Ti2FePtN (space group Cmmm, #65) by DFT-r2SCAN => net magnetization 0.4 μB/atom
inverse Heusler Mn2CoSi by DFT-r2SCAN (remark: doubtful) => net magnetization 0.8 μB/atom
MoInO4 (space group Cmmm, #65), (010) surface, 13.6 Å thick film by DFT-r2SCAN => net magnetization 0.2 μB/atom
hexagonal Gd2O2S (space group P-3m1), (10-11) surface, 11.8 Å film by DFT-r2SCAN => net magnetization 2.8 μB/atom
Co2AgAl (space group P-6m2, #187), (11-20) surface, 6.7 Å thick film by r2SCAN+rVV10 => net magnetization 0.9 μB/atom
Sr3LaRuZnO8 (space group Amm2) by DFT-r2SCAN => net magnetization 0.2 μB/atom
Mn2Fe2PdNi (space group Amm2) by HSE12s => net magnetization 2.5 μB/atom
Fe6Mn2Co (space group R-3) by MS0 => net magnetization 1.9 μB/atom